DFT results

At the DFT (r2SCAN) level, YAlO3 [R-3c] shows a lowest zone-center optical phonon frequency (negative if imaginary) of 33.21 1/cm.

According to AM05+U, Na2ZnSnSe2S2 [C2] has a conduction-band effective mass of 0.23 m_e.

According to TM, Zr2CuB2 [Cmmm] (remark: doubtful: it includes the strain energy of another functional's geometry) has a formation energy per atom of -0.67 eV per atom.

According to DFT (PBEsol), Sc3ZrCu2 [P4/mmm] ((001) biaxial strain, ε = +1.2%) (remark: without LO-TO splitting) has a highest optical phonon frequency at Γ of 223 1/cm.

At the DFT (r2SCAN) level, CaAlSbO [P63mc] (remark: without LO-TO splitting) shows a highest optical phonon frequency at Γ of 785 1/cm.

According to DFT (r2SCAN), ScGaAl2N4 [Pmm2] ((001) biaxial strain, ε = +1%) has a length of lattice vector a of 3.227 Å, a b-axis lattice constant of 6.470 Å, a c of 4.478 Å, a density of 3.991 g/cm3, a mean nearest-neighbor separation of 1.938 Å and a shortest Al–X distance (X in the first shell) of 1.914 Å.

According to DFT (PBEsol), Cs2RbTlCl4 [I4/mmm] (under uniaxial strain of -2% in the [001] direction) (remark: without LO-TO splitting) has a highest optical phonon frequency at Γ of 156 1/cm.

According to DFT (PBEsol), K2NaLiSe2 [P-4m2] has a mean atomic volume of 26.1 Å3/atom.

At the MACE-MPA-0 (machine-learned potential) level, Ti3InN [Pm-3m] (ε = +4.5% along [001], all other strain components zero) (remark: without LO-TO splitting) shows a highest optical phonon frequency at Γ of 353 1/cm.

According to hybrid DFT (HSE06), SbTe2 [C2/m] (keeping the AsTe2 lattice) has a computed bandgap energy of 0.00 eV.

At the PET-MAD-S 1.6 (machine-learned potential) level, Cs2InAs [Amm2] (remark: without LO-TO splitting) shows a highest optical phonon frequency at Γ of 171 1/cm.

At the hybrid DFT (HSE06) level, Mg4PdTl [I422] shows a mean atomic volume of 21.3 Å3/atom.

According to evGW@r2SCAN, Sr3Sc4O9 [R-3] has a computed lowest direct bandgap of 6.304 eV.

At the DFT (PBEsol) level, Ag4TiSe4 [I-42m] shows a static k value of 10.5.

At the DFT (r2SCAN) level, LuAgO [P4/nmm] shows a lowest zone-center optical phonon frequency (negative if imaginary) of 39.00 1/cm.

At the rVV10 level, tetragonal CHN [I4mm] (at 4.5 GPa) shows a lowest zone-center optical phonon frequency (negative if imaginary) of 298.7 1/cm.

At the DFT (r2SCAN) level, LaTlSeTe [R3m] shows a length of lattice vector a of 4.544 Å, a c of 23.69 Å, a density of 6.466 g/cm3, a mean nearest-neighbor separation of 3.175 Å and a mean interatomic distance between selenium and its 3 nearest neighbouring atoms of 3.016 Å.

According to DFT (PBEsol), LaYMo2N6 [Amm2] has a conduction-band effective mass of 1.14 m_e.

At the DFT (PBEsol) level, VCr [Pm-3m] shows a polycrystalline P-wave velocity of 6.704 km s⁻¹, a speed of sound (shear waves, polycrystal) of 2.917 km s⁻¹ and a θ_D from elastic constants of 429.6 K.

At the DFT (r2SCAN) level, SrCaMgSe3 [C2/c] shows a direction-averaged optical dielectric constant of 5.247 and an isotropically averaged refractive index n(λ → ∞) of 2.291.

At the DFT (PBEsol) level, MnCd3Te4 [P-43m] (remark: not the ground state) shows a computed bandgap energy of 0.54 eV.

According to AM05, ZnScZr2 [P4mm] has a formation energy per atom of -0.16 eV per atom.

According to PET-OMat-S (machine-learned potential), Cs2KH6N3 [Cm] has a maximum zone-centre vibrational frequency of the computational cell of 3365 1/cm.

According to PET-OMAD-S (machine-learned potential), Ti4CSb2N [P-3m1] has a lowest zone-center optical phonon frequency (negative if imaginary) of 82.04 1/cm.